Computed values

hydroxyl-covered m-HfO₂(1̄11) with terminal OH at 2.3/nm², bridging OH at 2.3/nm² and H₂O at 2.3/nm², C atom (in C8H24N4Ta; bonded to 3 H and N; one of 8 alike) of the adsorbed product of the step O-H* + Ta(NMe2)5 → O-Ta(NMe2)4* + HNMe2, 0.76 nm⁻² coverage by PBEsol ΔSCF on r²SCAN+rVV10 geometries (remark: its lab check passed, but had no case like this; the product may have lower forms) => BE(C 1s) relative to E_vac of the surface prior to adsorption (single-line experimental calibration) 289.97 eV
bixbyite In₂O₃, Ru atom occupying an In lattice site, charge +1, spin 1, on the In site with 6 O at a mean 2.18 Å, about Ci symmetry, nucleus: In with 6 O at 2.12 to 2.29 Å, 3.34 Å from the atom with the most spin, mean of 2 alike by r²SCAN on HSE06 geometries => Voronoi spin population of the atom 0.010 electrons